Simulation summary

compound & space group & functional & theoretical band gap Eg [eV] \\
\hline
Sr10Fe10O27 & Pmm2, No. 25 & r2SCAN meta-GGA & 0.0 \\